DFT (PBEsol) gives Ga on the Ag site (Ga_Ag) in AgNCO in R3̄, rhombohedral (1 out of 6) an energy of substitution of 0.18 eV.

HSE06 hybrid DFT predicts that Al substituting for Ge (site 2 of 2) in SnGeTe2 in Pm (1 in 8) (remark: doubtful: it includes the strain energy of another functional's geometry) has an energy of substitution of -0.15 eV.